Simulation summary

According to DFT-r2SCAN, a neutral vacancy on the silicon sublattice in SrAuSi3 (I4mm, no. 107) (Wyck. 4b, frac. coords. 0 0.5 0.24, Si-rich environment) has a unrelaxed formation energy of 0.63 eV.
According to r2SCAN with HSE06 band edges, interstitial H in Pa3Rh3Sb4 (I-43d) (in the growth that favours it most) has a formation energy with Fermi level in mid gap of 1.13 eV.
At the DFT-HSE06 level, the (110) surface of Ba2TmNbO6 (Fm-3m) (ending in 2 O over Ba2TmNbO2, from the bulk band edges) (remark: 4f levels left out) shows an electron affinity of 2.22 eV.
According to DFT-HSE06, InSiSe3 (P-31m) has a calculated layer band gap of 2.35 eV.
According to DFT-r2SCAN, the (101) facet of La10S19 (P42/n, no. 86) (a half layer of S termination above LaS, from the bulk band edges) has an electron affinity of 3.95 eV.
At the DFT-r2SCAN level, the (110) facet of MgGa2TeO6 (C2/c, no. 15) (O termination above Ga and O, from the bulk band edges) shows an ionization potential of 7.35 eV.
At the r2SCAN+rVV10 with HSE06 band edges level, O on Sb's site in Ga4SnSb2Se (I-42m) (in the growth that favours it most) shows a formation energy with Fermi level at valence band top (charge +1) of 1.95 eV and a formation energy with Fermi level at valence band top (charge -1) of 2.25 eV.
At the r2SCAN with HSE06 band edges level, Na vacancy in NaI3O8 (P-4) (site 1c at 0.5 0.5 0, in equilibrium with the phases into which the crystal would decompose) shows a formation energy with Fermi level at valence band top (charge -1) of 2.76 eV.
At the r2SCAN with HSE06 band edges level, orthorhombic LaInO3 (Pnma) shows a p type limit above valence band of 0.78 eV and a n type limit below conduction band of 0.36 eV.
At the DFT-HSE06 level, a hydrogen interstitial defect in AgCd2GaSe4 (I-42m, no. 121) shows a transition level above valence band (+1/0) of 1.43 eV and a transition level below conduction band (+1/0) of 0.01 eV.
According to DFT-r2SCAN, a dilute Ru solute in D022 TiAl3 (I4/mmm) (remark: it replaces Ti; with a chemical potential of -1.72 eV for the replaced atom) has a heat of solution from its element of -1.71 eV.
According to DFT-r2SCAN, the (010) facet of Gd2Si2O7 (Pnma, no. 62) (Gd termination above 2 O, from the bulk band edges) has an electron affinity of -0.61 eV.
According to DFT-r2SCAN, the (100) surface of orthorhombic MnNiGe (Pnma) (ending in Mn over Ni) has an outer atoms move out from slab middle (Mn) of -0.37 Å.
According to r2SCAN+rVV10, the (110) facet of C16H8In2O10 (I4122, no. 98) (2 O termination above C2H4 and, on the other side, In termination above 2 O) has a mean surface energy of 0.49 J/m² and a mean tensile surface stress averaged over directions of 0.4 N/m.
At the DFT-r2SCAN level, the (110) surface of high-temperature clinoenstatite (MgSiO3) (C2/c) (ending in O over Mg) shows a surface energy of 1.07 J/m².
According to r2SCAN with HSE06 band edges, a hydrogen interstitial defect in maricite-type AgMgVO4 has a transition level above valence band (+1/0) of 2.76 eV, a transition level below conduction band (+1/0) of 1.06 eV, a transition level above valence band (0/-1) of 3.52 eV and a transition level below conduction band (0/-1) of 0.29 eV.
At the DFT-HSE06 level, the random-alloy phase of Ba3V1.5As0.5O8 (R-3m, no. 166) shows a calculated band gap with spin-orbit coupling of 5.46 eV, a calculated least direct gap of 5.69 eV and a calculated gap bowing of 2.29 eV.
At the r2SCAN with HSE06 band edges level, N on Se's site in Mg2ZnSe2S (Cmc21) (remark: further charges may be stable) shows an emission width at 300 K (electron capture at charge 0) of 0.42 eV.
According to DFT-r2SCAN, FeSbTe (P21/c) has a calculated band gap with spin-orbit coupling of 0.00 eV.
According to r2SCAN with HSE06 band edges, a hydrogen interstitial defect in Mg2Pt3O8 (C2/m, no. 12) (assuming phase equilibrium with the bulk decomposition products) has a formation energy with Fermi level in mid gap of 1.09 eV.
According to DFT-r2SCAN, the (130) facet of CaReO4Cl·2H2O (Cmcm, no. 63) (O (out of ReO4) termination above ClH2, ReO3 (out of ReO4) and Ca) has a surface energy of 0.28 J/m².
At the r2SCAN+rVV10 with HSE06 band edges level, Si on Al's site in Sr2GaAlSe5 (Cmc21) shows a zero phonon line (electron capture at charge +1) of 1.14 eV, a relaxation energy (electron capture at charge +1) of 0.71 eV, a mean phonon energy (electron capture at charge +1) of 21 meV, a lower bound on the Huang Rhys factor (electron capture at charge +1) of 34.0 and a classical barrier to nonradiative capture (electron capture at charge +1) of 0.06 eV.
According to DFT-r2SCAN, the (100) facet of Pd2Al (Pnma, no. 62) (Pd termination above Pd and Al) has a work function of 4.29 eV.
According to DFT-r2SCAN, the (10-10) facet of Au3In2 (P-3m1, no. 164) (a half layer of AuIn termination above Au) has a work function of 4.51 eV.